SnGe₁₁Si₂ in R3m, no. 160 | optPBE-vdW (remark: doubtful: it includes the strain energy of another functional's geometry) | formation energy: 0.1 eV per atom
Cs₂CdF₄ in I4/mmm, no. 139 | OFR2 (remark: doubtful: it includes the strain energy of another functional's geometry) | formation energy: -2.5 eV per atom